Calculated properties

ordered In0.5Al0.5N (#122), Al_In[0] defect, 32-atom supercell, referenced to the pure elements
functional: rev-vdW-DF2
remark: doubtful: it includes the strain energy of another functional's geometry
formation energy: -2.9 eV

CdZnNF(11-20) surface (#156), slab thickness = 5.1 Å
functional: PBEsol
surface energy: 0.7 J/m2

chalcopyrite CuInSe2(110) surface, slab thickness = 4.2 Å
functional: PBEsol+D3(BJ)
remark: doubtful: it includes the strain energy of another functional's geometry
surface energy: 0.6 J/m2

cubic Ti2C
functional: PBEsol
lattice constant a: 8.550 Å
density: 4.580 g/cm³
mean distance to the nearest neighbour: 2.090 Å
shortest distance between two atoms: 2.090 Å
measured: a = 8.6 Å (ordered carbon vacancies, 33 at.% C)

hafnium titanium vanadium oxide HfTi2VO8 (#6), v_O[0] defect (site 6 of 8), periodic cell with 24 atoms
functional: PBEsol
calculated widest gap near the Fermi level: 2.729 eV
calculated gap between filled and empty levels: 0.251 eV

wurtzite AlN(10-10) surface, slab thickness = 10.8 Å
functional: HSE06@PBE
calculated smallest direct gap: 3.948 eV
measured: bulk AlN (wurtzite, P63mc): band gap 6.0 eV (300 K)

ordered In0.5Al0.5P (#115), V_In[0] defect, periodic cell with 32 atoms
functional: RPBE
remark: doubtful: the moment doesn't fit the electron count, so bands are partly filled on this k-mesh
calculated widest gap near the Fermi level: 1.431 eV
calculated gap between filled and empty levels: 0.000 eV
measured: In0.5Al0.5P (alloy, F-43m): smallest direct gap 2.61 eV (film, 6e+17 carriers per cm³, p-type cladding layer in laser structure, photoreflectance)

alpha-MoTe2, 2D form, number of layers: 3
functional: rev-vdW-DF2
mean distance to the nearest neighbour: 2.730 Å
height between the outermost atoms: 17.70 Å
mean spacing of the layers: 7.035 Å